Simulation summary

1. Te2SO9 (Cmmm, no. 65), at the lattice parameters of W2SO9: DFT-PBE mean nearest-neighbor separation 1.792 angstrom, average distance from the Te site to its 6 nearest neighbors 1.936 angstrom
2. AlCr4S8 (F-43m, no. 216), at the lattice parameters of Mo4AlS8: DFT-PBEsol mean nearest-neighbor separation 2.273 angstrom, average distance from the Cr site to its 9 nearest neighbors 2.581 angstrom
3. CaGeO3 (Pnma), on the lattice of CaHfO3: DFT (LDA) mean nearest-neighbor separation 2.055 angstrom, average distance from the Ge site to its 6 nearest neighbors 2.013 angstrom
4. Pb3Ge3WO12 (R3, no. 146), (0001) in-plane biaxial strain of +2%, no out-of-plane cell relaxation: DFT-PBEsol mean nearest-neighbor separation 1.861 angstrom, min. Pb–1NN distance 2.376 angstrom, maximum first-shell bond length around lead 2.446 angstrom
5. TaAlCa2O6 (P4/mmm, no. 123), at the lattice parameters of Pb2AlTaO6: DFT (LDA) mean nearest-neighbor separation 2.053 angstrom, average distance from the Ca site to its 12 nearest neighbors 2.776 angstrom
6. PbSnBa2O6 (Cmmm, no. 65), at the lattice parameters of Ba2SnTiO6: DFT-r2SCAN mean nearest-neighbor separation 2.188 angstrom, average distance from the Pb site to its 4 nearest neighbors 2.054 angstrom
7. Sb2S3, sheet, isotropic in-plane strain of -2%: DFT-PBE mean nearest-neighbor separation 2.496 angstrom, min. Sb–1NN distance 2.468 angstrom, maximum first-shell bond length around antimony 2.855 angstrom
8. CoCuMg14O16 (P4/mmm, no. 123), (001) in-plane biaxial strain of -4.5%, no out-of-plane cell relaxation: DFT-PBEsol mean nearest-neighbor separation 2.005 angstrom, min. Co–1NN distance 2.015 angstrom, maximum first-shell bond length around cobalt 2.089 angstrom